a-InZnO (In:Zn = 1:2), In atom (with a share of the trapped electrons; neighbours O at 2.09, 2.11 and 2.13 Å; nearest metal Zn at 2.74 Å; 1.59 Å from the defect) at an O vacancy (charge 0; the missing O was bonded to 2 In and 1 Zn; nearest metals In at 1.6 Å, Zn at 1.6 Å, In at 2.1 Å, Zn at 2.9 Å and Zn at 3.2 Å) by HSE06 ΔSCF on r2SCAN geometries (remark: not checked against measurements; a learned potential made the glass) => core-level In 3d binding-energy shift (relative to its element's mean in the defect-free film) 0.04 eV
a-InZnO (In:Zn = 1:1), In atom (neighbours O at 2.10, 2.12, 2.18, 2.21, 2.24 and 2.27 Å; nearest metal Zn at 3.14 Å; 3.05 Å from the defect) at interstitial H (charge +1; as a hydroxyl; nearest metals In at 2.6 Å, In at 2.7 Å, In at 2.8 Å, Zn at 3.0 Å and In at 3.1 Å) by HSE06 ΔSCF on r2SCAN geometries (remark: not checked against measurements; a learned potential made the glass; without the cell's charged background, about 0.2 eV higher per unit of positive charge) => core-level In 3d binding-energy shift (relative to its element's mean in the defect-free film) 0.16 eV
a-InZnO (In:Zn = 2:1), In atom (neighbours O at 2.07, 2.10, 2.12, 2.20, 2.21 and 2.44 Å; nearest metal Zn at 3.08 Å), defect-free, melt-quenched sample 3 by HSE06 ΔSCF on r2SCAN geometries (remark: not checked against measurements; a learned potential made the glass) => core-level In 3d binding-energy shift (relative to its element's mean in the defect-free film) -0.41 eV
amorphous SiO2 on amorphous InGaZnO4 (model 2), In atom (bonded to 1 N at 2.07 Å and 4 O at 2.12 to 2.21 Å; bonded to the added N; 1.2 Å into the amorphous InGaZnO4 from the interface) at an O vacancy with 2 N in place of 2 O beside it (charge 0; 2.6 Å into the amorphous InGaZnO4 from the interface) in a stack by HSE06 ΔSCF (remark: atoms' shifts narrowly missed their lab check; one small model of the interface; includes a wider rearrangement of the stack; atoms move off their sites) => core-level In 3d binding-energy shift (relative to the mean line inside the amorphous InGaZnO4 without the defect) -0.16 eV